Computed values

Compound & Space group & System & Method & Remark & D(E) averaged from about 0.4 eV below to about 0.4 eV above EF [states/eV per atom] \\
\hline
Rb2PdAgF6 & I4/mmm & neutral Ag interstitial, 30-atom cell & HSE03 & doubtful: the run may have ended in a false, metastable or unconverged electronic or spin state & 0.122 \\
Hf3Zr2C2N3 & #12 & Bi_Hf (next to 3 C and 3 N), 1/9 substitution & HSE06 & - & 0.191 \\